Task: estimate the rev-vdW-DF2//r2SCAN+rVV10 result for hexafluorobutadiene adsorbed on GaN(0001), with NH2 on three in four of the top Ga atoms and NH3 on the rest (coverage 0.95 per nm², reacted: split into C4H2NF5 (with NH2 from the surface, unbound) and F (on Ga), 1 C-F bond opened) (remark: not checked against measurements; the slab has an unscreened polarization field; other products may be lower).
Answer: reactive adsorption energy from the gas (negative if exothermic) -2.25 eV